{"compound": "gas-phase reaction In(allyl)Me2 → InMe2 + allyl", "method": "a collision-limit estimate on CCSD(T)//PBE0-D3(BJ)", "remark": "not checked against measurements; the program warned about an electronic state", "common logarithm of an upper bound on the high-pressure-limit rate constant in s⁻¹ at 300 °C": -0.4}
{"compound": "gas-phase reaction Pt(CO)3(PF3) → Pt(CO)2(PF3) + CO", "method": "a collision-limit estimate on r²SCAN-D4//PBE0-D3(BJ)", "remark": "not checked against measurements", "common logarithm of an upper bound on the high-pressure-limit rate constant in s⁻¹ at 200 °C": 9.0, "common logarithm of an upper bound on the high-pressure-limit rate constant in s⁻¹ at 300 °C": 10.6, "common logarithm of an upper bound on the high-pressure-limit rate constant in s⁻¹ at 400 °C": 11.8}
{"compound": "gas-phase reaction Mo(CO)5(NCMe) → Mo(CO)5 + MeCN", "system": "NCMe: acetonitrile", "method": "a collision-limit estimate on CCSD(T)//PBE0-D3(BJ)", "remark": "not checked against measurements", "common logarithm of an upper bound on the high-pressure-limit rate constant in s⁻¹ at 200 °C": 3.7, "common logarithm of an upper bound on the high-pressure-limit rate constant in s⁻¹ at 300 °C": 6.2, "common logarithm of an upper bound on the high-pressure-limit rate constant in s⁻¹ at 400 °C": 7.9}
{"compound": "the gas-phase reaction Hf(SiMe3)(OMe)3 → Hf(OMe)3 + SiMe3", "method": "a collision-limit estimate on ωB97M(2)//PBE0-D3(BJ)", "remark": "not checked against measurements", "common logarithm of an upper bound on the high-pressure-limit rate constant in s⁻¹ at 200 °C": -10.0, "common logarithm of an upper bound on the high-pressure-limit rate constant in s⁻¹ at 300 °C": -4.9, "common logarithm of an upper bound on the high-pressure-limit rate constant in s⁻¹ at 400 °C": -1.2}
{"compound": "gas-phase reaction Cr(PF3)4 → Cr(PF3)3 + PF3", "method": "a collision-limit estimate on ωB97M(2)//PBE0-D3(BJ)", "remark": "not checked against measurements; far from the other functionals; a ground state's spin is unsure", "common logarithm of an upper bound on the high-pressure-limit rate constant in s⁻¹ at 300 °C": -0.2}
{"compound": "gas-phase reaction Cr(CO)5(NH3) → Cr(CO)5 + NH3", "method": "a collision-limit estimate on PBE0-D3(BJ)", "remark": "not checked against measurements", "common logarithm of an upper bound on the high-pressure-limit rate constant in s⁻¹ at 200 °C": 4.0, "common logarithm of an upper bound on the high-pressure-limit rate constant in s⁻¹ at 300 °C": 6.3, "common logarithm of an upper bound on the high-pressure-limit rate constant in s⁻¹ at 400 °C": 7.9}
{"compound": "gas-phase reaction [Ba(OMe)2]2 → 2 Ba(OMe)2", "method": "a collision-limit estimate on r²SCAN-D4//PBE0-D3(BJ)", "remark": "not checked against measurements", "common logarithm of an upper bound on the high-pressure-limit rate constant in s⁻¹ at 200 °C": -2.4, "common logarithm of an upper bound on the high-pressure-limit rate constant in s⁻¹ at 300 °C": 1.4, "common logarithm of an upper bound on the high-pressure-limit rate constant in s⁻¹ at 400 °C": 4.0}
{"compound": "gas-phase reaction [InMe2F]2 → 2 InMe2F", "method": "a collision-limit estimate on ωB97M-V//PBE0-D3(BJ)", "remark": "not checked against measurements", "common logarithm of an upper bound on the high-pressure-limit rate constant in s⁻¹ at 200 °C": -2.4, "common logarithm of an upper bound on the high-pressure-limit rate constant in s⁻¹ at 300 °C": 1.3}